First-principles data

DFT-r2SCAN predicts that the (111) surface plane of cubic ZnSc2S4 (space group Fd-3m) (outermost layer a half layer of Sc, subsurface Zn) has an outward shift δz of outer Sc atoms with respect to mid-slab of -0.37 Å.

DFT-r2SCAN gives the (11-23) surface plane of huntite-type HoAl3(BO3)4 (outermost layer O (out of Al2BO), subsurface a half layer of B, Ho, a half layer of O, O, O (out of 3 O), AlBO (out of Al2BO), 2 O, a half layer of O and Al and, on the other side, outermost layer a half layer of O, subsurface Al (out of Al2BO), B, 2 O (out of 3 O), a half layer of O, O, a half layer of B, Al, 2 O, 2 O, Al2B (out of Al2BO) and B) an avg. surface energy γ_s of 1.25 J/m², a position of filled surface states above the valence band edge of 1.00 eV, a depth of empty surface states below the conduction band minimum of 0.63 eV and a mean tensile surface stress τ (in-plane average) of 1.5 N/m.

DFT-HSE06 predicts that the Ga_{Al}–Ge_{Al} center in wurtzite AlN (space group P63mc) (remark: shallow levels aren't counted) has a highest stable charge state q_max of 1 e and a most negative stable charge state of -1 e.

DFT-r2SCAN predicts that a random alloy of Co0.75Ga1.25O3 (space group C2/m) has a mixing enthalpy of 35.2 meV atom⁻¹, an interaction parameter Ω of 0.375 eV per shared site, a D_calc of 5.81 g/cc and a relative volume deviation from Vegard's law of 0.9 %.